First-principles data

clean tungsten (110) surface, reaction Ru(EtCp)2 → C14H17Ru* + H* (by C-H scission; Ru(EtCp)2 = bis(ethylcyclopentadienyl)ruthenium) at a full inhibitor layer of trimethoxy(propyl)silane (bound by Si(nPr)(OMe)3 → SiC5H13O2* + CH2O* + ½ H2; 2.0 per nm²), less one molecule per cell,, supercell area of 1.48 nm² by r²SCAN+rVV10 (remark: the reference layer relaxed to a lower form) => Bader net atomic charge of the reacting W at the saddle point 0.35 e, Bader net atomic charge of the reacting C at the saddle point -0.41 e, Bader net atomic charge of the reacting H at the saddle point -0.11 e